Calculated properties

compound  symmetry  case  functional  remark  result
Mg1 O6 Si2 Sn1  R3  atomically thin sheet, 2-layer slab  rev-vdW-DF2  -  hole effective mass (harmonic mean over directions) 8.839 mₑ
Br2 Cs1 F1  P4/mmm  -  r²SCAN  doubtful  hole effective mass (harmonic mean over directions) 1.987 mₑ
La2 O6 Pb1 Sn1  R3  -  r²SCAN  -  hole effective mass (harmonic mean over directions) 2.083 mₑ; polycrystalline shear modulus in the Voigt-Reuss-Hill approximation 34.97 GPa; VRH-averaged elastic modulus E 93.66 GPa; elastic constant C11 204.0 GPa; elastic constant C12 123.8 GPa; elastic constant C13 77.46 GPa
CuIrS2  P21/m  -  r²SCAN  doubtful  hole effective mass (harmonic mean over directions) 0.790 mₑ
H1 Nb1 S2  R3m  -  LDA  -  hole effective mass (harmonic mean over directions) 0.837 mₑ; polycrystalline shear modulus in the Voigt-Reuss-Hill approximation 43.71 GPa; VRH-averaged elastic modulus E 107.1 GPa; elastic constant C11 254.8 GPa; elastic constant C12 81.15 GPa
InAlGa2P3As  Pm  -  PBEsol+D3(BJ)  -  hole effective mass (harmonic mean over directions) 0.217 mₑ
Cl1 Fe1 O4 W1  P4/nmm  atomically thin sheet, 1-layer  r²SCAN  not the ground state; doubtful  hole effective mass (harmonic mean over directions) 4.311 mₑ
Br2 I1 Rb1  C2/m  -  GGA-PBEsol  doubtful  hole effective mass (harmonic mean over directions) 1.223 mₑ
ordered CuZn1.5Hg0.5BSe4  C2  -  WC  -  hole effective mass (harmonic mean over directions) 0.207 mₑ
Bi1 Br1 Cl5 In1 Rb2  P1  -  HLE16  -  hole effective mass (harmonic mean over directions) 0.514 mₑ
I6 K1 Rb1 Sn1  Pc  -  GGA-PBEsol  doubtful  hole effective mass (harmonic mean over directions) 1.533 mₑ
Mg2Cd3SSe4  R3m  -  LAK  -  hole effective mass (harmonic mean over directions) 0.476 mₑ
Ge1 Hf1 O8 Sn2  Immm  -  mBEEF  -  hole effective mass (harmonic mean over directions) 1.657 mₑ
KNaTeBr6  P312  -  r²SCAN+rVV10  doubtful  hole effective mass (harmonic mean over directions) 2.429 mₑ
B8P6SbAs  Amm2  -  PBEsol+D3(BJ)  -  hole effective mass (harmonic mean over directions) 0.278 mₑ
Au1 Cs5 O2 Te1  P4/mmm  -  rMS-RPBEl  doubtful  hole effective mass (harmonic mean over directions) 1.940 mₑ
Hf1 S2  C2/m  -  HSE06+D3(BJ)  -  hole effective mass (harmonic mean over directions) 0.662 mₑ
Al1 Cr1 Se3  P21/m  -  r²SCAN+rVV10  -  hole effective mass (harmonic mean over directions) 0.739 mₑ; maximum local spin moment 3.045 Bohr magnetons
Na3LiN12  C2/m  -  HSE06  -  hole effective mass (harmonic mean over directions) 2.048 mₑ
CsH2I  Pmmn  -  OFR2  doubtful  hole effective mass (harmonic mean over directions) 2.350 mₑ
F12 Pb3 Sn1  P4/mmm  -  vdW-DF  -  hole effective mass (harmonic mean over directions) 0.910 mₑ
ordered InTe0.5S0.5  Ima2  -  r²SCAN-L  doubtful: the gap is so narrow that the bands may be inverted  hole effective mass (harmonic mean over directions) 0.338 mₑ
Pt4 S5 Se5 Zr1  Cm  -  r²SCAN+D3(BJ)  -  hole effective mass (harmonic mean over directions) 2.964 mₑ
GeI2  R-3m  sheet, 2 layers  LDA  -  hole effective mass (harmonic mean over directions) 1.043 mₑ
Ga2Al3PAs4  Imm2  -  r²SCAN+SOC  -  hole effective mass (harmonic mean over directions) 0.257 mₑ
Cs1 F6 Li1 Zr1  P312  -  LDA  -  hole effective mass (harmonic mean over directions) 2.671 mₑ
As2 O6 Ra1  P-31m  -  GGA-PBEsol  -  hole effective mass (harmonic mean over directions) 2.135 mₑ; polycrystalline shear modulus in the Voigt-Reuss-Hill approximation 53.99 GPa; VRH-averaged elastic modulus E 139.5 GPa; elastic constant C11 237.8 GPa; elastic constant C12 90.83 GPa
InAl4As3Sb2  Imm2  -  MS-B86bl  -  hole effective mass (harmonic mean over directions) 0.216 mₑ
Ge2 O8 Sn1 Ti1  Immm  -  LDA  -  hole effective mass (harmonic mean over directions) 1.513 mₑ
Ti4Co3IrAs4  P-43m  -  r²SCAN+rVV10  doubtful  hole effective mass (harmonic mean over directions) 0.609 mₑ
black orthorhombic CsPbI3  -  -  r²SCAN  -  hole effective mass (harmonic mean over directions) 1.000 mₑ
Hf1 O4 Sn1  I41/amd  -  HSE06  doubtful  hole effective mass (harmonic mean over directions) 1.568 mₑ